{"formula": "HfNb3O8 (hafnium niobium oxide)", "sg": "Pmmm", "case": "under biaxial strain of -0.8% in the (001) plane", "xc": "GGA-PBE", "near-Fermi-level density of states (DOS, window half-width ≈ 0.4 eV) [states/eV per atom]": 0.453, "energy relative to the unstrained structure [meV per atom]": 2.194, "avg. in-plane stress (+ = tension) [GPa]": -4.384}